Relaxed structures from a DFT study of the gas-phase silylation Sc(N(CH3)2)3 + SiH4 → Sc(N(CH3)2)2(SiH3) + HN(CH3)2

They can include metastable forms and fragments. Learned potentials proposed many of the starting structures.

The products' complex (6 C, 22 H, 3 N, 1 Sc and 1 Si atoms, singlet), relaxed in ωB97X-D3(BJ):
33
pbc="F F F"
Sc -0.507 -0.467 -0.232
C 1.102 1.966 0.806
H 1.961 1.394 0.424
H 0.643 2.502 -0.036
H 1.465 2.69 1.557
N 0.126 1.025 1.376
C 0.65 0.306 2.549
H -0.128 -0.361 2.947
H 1.508 -0.304 2.235
H 0.974 0.999 3.345
C 2.297 -1.267 -1.351
H 2.119 -0.375 -1.976
H 2.471 -2.121 -2.037
H 3.247 -1.1 -0.799
N 1.182 -1.493 -0.462
C 1.369 -2.647 0.393
H 1.486 -3.587 -0.183
H 0.493 -2.785 1.056
H 2.264 -2.551 1.045
C -0.515 1.19 -2.954
H 0.387 0.606 -3.199
H -1.244 1.031 -3.774
H -0.235 2.265 -2.977
N -1.042 0.791 -1.672
C -2.237 1.522 -1.302
H -2.058 2.616 -1.216
H -2.62 1.173 -0.321
H -3.067 1.381 -2.022
Si -2.509 -1.392 1.436
H -0.71 1.532 1.654
H -2.878 -0.245 2.357
H -2.15 -2.47 2.425
H -3.844 -1.827 0.906

The reactants' complex (6 C, 22 H, 3 N, 1 Sc and 1 Si atoms, singlet), relaxed in ωB97X-D3(BJ):
33
pbc="F F F"
Sc 0.094 0.095 0.177
C 3.157 0.882 -0.151
H 3.605 1.781 0.319
H 3.966 0.126 -0.237
H 2.858 1.164 -1.174
N 2.022 0.389 0.592
C 2.364 0.034 1.954
H 3.155 -0.743 2
H 2.718 0.9 2.551
H 1.484 -0.38 2.486
C -1.644 0.067 -2.526
H -1.52 0.908 -3.235
H -2.482 0.319 -1.858
H -1.947 -0.818 -3.125
N -0.438 -0.18 -1.768
C 0.694 -0.444 -2.642
H 0.929 0.42 -3.294
H 1.598 -0.672 -2.051
H 0.513 -1.315 -3.305
C -0.905 1.513 2.738
H -1.333 0.997 3.623
H -1.301 2.548 2.746
H 0.185 1.581 2.886
N -1.216 0.826 1.501
C -2.645 0.785 1.269
H -3.09 1.799 1.214
H -2.878 0.275 0.319
H -3.185 0.237 2.07
Si -0.961 -2.552 -0.69
H -0.567 -2.828 -2.085
H 0.149 -2.029 0.201
H -1.16 -3.883 -0.04
H -2.219 -1.807 -0.466
